{"compound": "CH3CH2C(O)CHCHCHCHCH adsorbed on Mo(110)", "method": "rev-vdW-DF2", "minimum adsorbate–surface C–Mo distance [Å]": 2.17, "minimum adsorbate–surface H–Mo distance [Å]": 2.02, "minimum adsorbate–surface O–Mo distance [Å]": 2.13, "maximum C-C bond length within the adsorbate [Å]": 1.54, "largest C-H bond length inside the adsorbate [Å]": 1.16, "d_C–O of the adsorbed species [Å]": 1.38}